Simulation summary

Compound; Space group; System; Method; Smallest-magnitude principal value of the ¹⁷O hyperfine tensor [MHz]; Intermediate-magnitude principal value of the ¹⁷O hyperfine tensor [MHz]; ¹⁷O principal hyperfine coupling constant (largest in magnitude) [MHz]; Core contribution to the ¹⁷O Fermi contact term [MHz]
monoclinic hafnium oxide; P2₁/c, no. 14; substitutional Ta impurity at the Hf site (Ta_Hf), charge -1, spin 1, about C1 symmetry, nucleus: O with 2 Hf at 2.00 to 2.07 Å and 1 Ta at 2.11 Å, 2.11 Å from the atom with the most spin; hybrid DFT (HSE06); 0.09; 3.77; 6.84; 1.02